DFT results

Formula & Symmetry & Functional & Formation enthalpy [eV per atom] & experiment \\
\hline
MgGeO3 & Cm & MACE-MPA-0+D3(BJ) (machine-learned potential) & -2.18 & MgGeO3 (phase not stated): formation enthalpy -1208.3 kJ/mol, or -2.5046 eV/atom (298 K) \\